PBEsol+DMFT predicts that the ZrMn₂B₂ (100) surface [I4/mmm, no. 139] (8.4 Å slab) has a largest lasting moment of a d shell in the paramagnet of 3.381 μB and a largest instantaneous moment of a d shell of 3.566 μB. PBEsol+DMFT gives a neutral C-on-N antisite (next to 2 Cr and 4 Ti) in Ti4CrCN4 [C2/m] (30-atom cell) (remark: not the ground state) a largest lasting moment of a d shell in the paramagnet of 1.786 μB and a largest instantaneous moment of a d shell of 2.374 μB. PBEsol+DMFT gives the Ni₄S (001) surface [P4̄2₁c, no. 114] (5.0 Å slab) a largest lasting moment of a d shell in the paramagnet of 0.535 μB, a largest instantaneous moment of a d shell of 1.048 μB and a mass enhancement of the quasiparticles of 2.901. PBEsol+DMFT gives Rb2VAs2 [Ibam] a largest lasting moment of a d shell in the paramagnet of 1.051 μB and a largest instantaneous moment of a d shell of 2.048 μB. PBEsol+DMFT predicts that NiPt [P2/m] has a largest lasting moment of a d shell in the paramagnet of 0.426 μB, a largest instantaneous moment of a d shell of 1.067 μB and a mass enhancement of the quasiparticles of 1.771. PBEsol+DMFT gives Mn₆Al₁₉Ga [Cm, no. 8] a largest lasting moment of a d shell in the paramagnet of 1.095 μB and a largest instantaneous moment of a d shell of 2.183 μB. PBEsol+DMFT predicts that a sheet of TiF [R-3m] (2 layers) has a largest lasting moment of a d shell in the paramagnet of 0.089 μB, a largest instantaneous moment of a d shell of 1.553 μB and a mass enhancement of the quasiparticles of 1.248. PBEsol+DMFT predicts that Co₂AgCu₂ [P3m1, no. 156] has a largest lasting moment of a d shell in the paramagnet of 1.189 μB and a largest instantaneous moment of a d shell of 1.740 μB. PBEsol+DMFT predicts that Ti₃In [Fm3̄m, no. 225] has a largest lasting moment of a d shell in the paramagnet of 1.051 μB and a largest instantaneous moment of a d shell of 1.880 μB. PBEsol+DMFT gives the (100) surface of CoPd3Ni4 [I4/mmm] (5.5 Å film) a largest lasting moment of a d shell in the paramagnet of 1.905 μB and a largest instantaneous moment of a d shell of 1.973 μB. PBEsol+DMFT gives CaPd2O4 [I41/a] a largest lasting moment of a d shell in the paramagnet of 0.181 μB and a largest instantaneous moment of a d shell of 1.151 μB. PBEsol+DMFT gives the Fe₈Al₃ (101̄1) surface [R3̄m, no. 166] (6.9 Å slab) a largest lasting moment of a d shell in the paramagnet of 2.467 μB and a largest instantaneous moment of a d shell of 2.708 μB. PBEsol+DMFT predicts that MgLa2MoO6 [R-3] has a largest lasting moment of a d shell in the paramagnet of 1.722 μB and a largest instantaneous moment of a d shell of 2.100 μB. PBEsol+DMFT predicts that 1T-CrS₂ has a largest lasting moment of a d shell in the paramagnet of 0.844 μB, a largest instantaneous moment of a d shell of 2.181 μB and a mass enhancement of the quasiparticles of 1.899. PBEsol+DMFT predicts that Ca₃CoMnO₆ [R3̄c, no. 167] has a largest lasting moment of a d shell in the paramagnet of 2.926 μB and a largest instantaneous moment of a d shell of 3.113 μB. PBEsol+DMFT predicts that ZrV₂WC₂ [Pmma, no. 51] has a largest lasting moment of a d shell in the paramagnet of 0.173 μB, a largest instantaneous moment of a d shell of 1.848 μB and a mass enhancement of the quasiparticles of 1.205. PBEsol+DMFT predicts that a neutral vacancy on the Co sublattice in TiCoAl [I4mm, no. 107] (supercell size: 27 atoms) has a largest lasting moment of a d shell in the paramagnet of 0.269 μB and a largest instantaneous moment of a d shell of 1.649 μB. PBEsol+DMFT predicts that a neutral vacancy on the Sn sublattice in Na₂MnSnSe₄ [I4̄, no. 82] (supercell size: 32 atoms) has a largest lasting moment of a d shell in the paramagnet of 4.238 μB and a largest instantaneous moment of a d shell of 4.331 μB. PBEsol+DMFT predicts that a neutral vacancy on the Ga sublattice in TiAu₂Ga [P4/mmm, no. 123] (supercell size: 32 atoms) has a largest lasting moment of a d shell in the paramagnet of 0.535 μB and a largest instantaneous moment of a d shell of 1.707 μB. PBEsol+DMFT predicts that the RhPt₄Al₅ (110) surface [P4/m, no. 83] (4.8 Å slab) has a largest lasting moment of a d shell in the paramagnet of 0.049 μB, a largest instantaneous moment of a d shell of 1.090 μB and a mass enhancement of the quasiparticles of 1.018. PBEsol+DMFT gives the VGa₃ (100) surface [I4/mmm, no. 139] (3.7 Å slab) a largest lasting moment of a d shell in the paramagnet of 2.951 μB and a largest instantaneous moment of a d shell of 3.248 μB. PBEsol+DMFT predicts that Hf substituting for Ta in ScTaFe4 [F-43m] (1 in 4) has a largest lasting moment of a d shell in the paramagnet of 0.942 μB and a largest instantaneous moment of a d shell of 2.026 μB. PBEsol+DMFT predicts that RbRuCl₆ [R3̄m, no. 166] has a largest lasting moment of a d shell in the paramagnet of 2.355 μB and a largest instantaneous moment of a d shell of 2.693 μB. PBEsol+DMFT predicts that Mo at the vanadium position in VRu₂Si [P4/mmm, no. 123] (1 out of 8) has a largest lasting moment of a d shell in the paramagnet of 0.617 μB and a largest instantaneous moment of a d shell of 1.893 μB.